Calculated properties

formula  symmetry  case  functional  remark  result
ZnBe3O4  I-42m  Be/Zn site exchange, charge: 0  r2SCAN meta-GGA  -  close anti-site pair energy -0.17 eV
M'-LuTaO4  P2/c  O vacancy, site 4g at 0.27 0.43 -0.0  r²SCAN with HSE06 band edges  further charges may be stable  (+2/0) transition level above the valence band 3.79 eV; (+2/0) transition level below the conduction band 1.96 eV; acceptor ionization energy (0/-1) 4.93 eV; (0/-1) acceptor level below the conduction band 0.83 eV; (-1/-2) double acceptor level above the valence band 5.25 eV; (-1/-2) double acceptor level below the conduction band 0.50 eV
BaIr2GaP(001) surface  I4mm  half a plane of Ba termination above P and, on the other side, half a plane of Ba termination above Ga  r2SCAN meta-GGA  -  mean E_surf 0.79 J/m2; mean direction-averaged surface stress (tensile positive) 0.8 N/m
delafossite AgAlO2  R-3m  O vacancy  DD-RSH-CAM  further charges may be stable  (+2/+1) double donor level above the valence band 1.56 eV; (+2/+1) double donor level below the conduction band 1.93 eV; (+1/0) donor level above the valence band 2.21 eV; donor ionization energy (+1/0) 1.28 eV